Calculated properties

Within HSE06, VNaF₃ in Imma is found to have a largest single-site spin moment (m_max) of 2.716 Bohr magnetons. Li2MnTeO6 in R3 (spins parallel) was studied in PBEsol+U, where its largest single-site spin moment (m_max) equals 2.589 Bohr magnetons. Within HSEsol, Sn₄VSe₁₀ in P3̄m1 is found to have a largest single-site spin moment (m_max) of 1.982 Bohr magnetons. ErRbS₂ in R3̄m was studied in r2SCAN0, where its largest single-site spin moment (m_max) equals 2.956 Bohr magnetons. WMnMg₂O₆ in P2₁/c (spins ferromagnetic) was studied in PBEsol+SOC, where its largest single-site spin moment (m_max) equals 4.287 Bohr magnetons and its largest single-atom μ_orb (magnitude) equals 0.029 Bohr magnetons. SnMnNa₂Se₄ in I4̄ was studied in HSE06, where its largest single-site spin moment (m_max) equals 4.412 Bohr magnetons and its 50th-percentile optical transition energy equals 5.743 eV. Within HSE06, InMnAgTe₃ in Cm (spins up-up-down) is found to have a largest single-site spin moment (m_max) of 4.389 Bohr magnetons and a ΔE vs. the calculation with initially parallel spins of -33.61 meV per Mn atom. ludlockite Fe₄PbAs₁₀O₂₂ (+1% biaxial strain in the (001) plane, other dimensions held) was studied in LDA (remark: not the ground state), where its largest single-site spin moment (m_max) equals 4.137 Bohr magnetons. CuNpPO in P4/nmm (+0.8% uniaxial strain along [001]) was studied in HSE06, where its largest single-site spin moment (m_max) equals 3.069 Bohr magnetons. Within LDA, Zn₃Cr₃O₈ in R3̄m (spins up-up-down) is found to have a largest single-site spin moment (m_max) of 2.079 Bohr magnetons. Measurements on FeSO4 (CrVO4 type, Cmcm) find an ordered moment of 4.1 μB (for Fe). FeSO4 in C2/c was studied in WC, where its largest single-site spin moment (m_max) equals 3.496 Bohr magnetons. Experimentally, MnPd (CuAuI type, P4/mmm) has an ordered moment of 4.4 μB (for Mn, 298 K, neutron diffraction). MnPd in P4/mmm was studied in PBEsol+SOC (remark: not the ground state), where its largest single-site spin moment (m_max) equals 3.845 Bohr magnetons and its largest single-atom μ_orb (magnitude) equals 0.029 Bohr magnetons. NaMoGa2F6 in Fm-3m was studied in r2SCAN, where its largest single-site spin moment (m_max) equals 2.551 Bohr magnetons. neptunium trichloride (NpCl₃) in P6₃/m (+0.5% uniaxial strain along [0001]) was studied in AM05+U, where its largest single-site spin moment (m_max) equals 4.042 Bohr magnetons, its ΔE vs. the undeformed cell equals 0.090 meV/atom and its uniaxial normal stress (compression negative) equals 0.228 GPa. Within PBEsol+U, MnLi₂Cl₄ in I4̄2m (spins 120° spiral) is found to have a largest single-site spin moment (m_max) of 4.266 Bohr magnetons and a ΔE vs. the calculation with initially parallel spins of -0.465 meV per Mn atom. AlCoMn₂ in F4̄3m (-1.5% biaxial strain in the (110) plane) was studied in r2SCAN, where its largest single-site spin moment (m_max) equals 3.607 Bohr magnetons, its ΔE vs. the undeformed cell equals 6.220 meV/atom and its avg. in-plane stress (+ = tension) equals -5.157 GPa.